{"formula": "Sr2PtH6", "sg": "Cmce", "case": "(110) surface, 5.1 Å film", "xc": "GGA-PBEsol", "theoretical band gap [eV]": 2.16}
{"formula": "AlGaBi₂S₄", "sg": "No. 12", "xc": "r²SCAN", "remark": "doubtful: it includes the strain energy of another functional's geometry", "AlBiS₂–GaBiS₂ mixing energy (C2/c endmembers as reference) [meV atom⁻¹]": 1.113}
{"formula": "Ag₂Cu₅(11-20) slab", "sg": "No. 166", "case": "thickness t = 5.3 Å", "xc": "r2SCAN+D3(BJ)-ATM", "average DOS within approximately ±0.2 eV of the Fermi level [states/eV per atom]": 0.321}
{"formula": "Ba₃Ag₃AlCd₂Ge₆", "sg": "No. 22", "xc": "PET-OMAD-S (machine-learned potential)", "Γ-point frequency of the computational cell's topmost phonon branch [cm^-1]": 248.2, "BaAgAlGe₂–BaAgCdGe₂ mixing energy (I-4m2 endmembers as reference) [meV atom⁻¹]": -7.017}